DFT results

Crystal	Space group	Case	Method	Average outward displacement of the defect's nearest neighbors [angstrom]	Largest atomic shift in the host crystal [angstrom]
Pb<sub>4</sub>S<sub>2</sub>SeTe	C2	neutral S on the Te site, 32-atom cell	HSE06 hybrid DFT	-0.145	0.197
Ta<sub>2</sub>Rh<sub>5</sub>Ni	Pbam	neutral Ni vacancy, 32-atom cell	r2SCAN meta-GGA	-0.018	0.061
CaMn<sub>2</sub>NAs	Cmcm	neutral Mn on the Ca site, 30-atom cell	r2SCAN meta-GGA	-0.027	0.165
CrAsSe	Pca2<sub>1</sub>	neutral Se on the Cr site, 24-atom cell	DFT (PBEsol)	0.178	0.242
RhNiZn2	P4/mmm	neutral Ni-on-Zn antisite, 32-atom cell	r2SCAN meta-GGA	-0.023	0.037
LaPt<sub>3</sub>Sb	I4mm	neutral Pt vacancy (9-fold site), 25-atom cell	r2SCAN meta-GGA	-0.068	0.112
Hf<sub>3</sub>PtSe<sub>8</sub>	P-3m1	neutral Se vacancy (site 4 of 4), 36-atom cell	r2SCAN+D3(BJ)	0.319	0.341
Y<sub>2</sub>NiGe<sub>3</sub>	P6/mmm	neutral Ge on the Ni site, 24-atom cell	r2SCAN meta-GGA	0.172	0.172